Simulation summary

| Compound | Symmetry | System | Theory | Work function [eV] |
|---|---|---|---|---|
| Hf4BiAsP2 | P-6m2 | (11-20) surface, 7.5 Å film | DFT-HSE06 | 4.1 |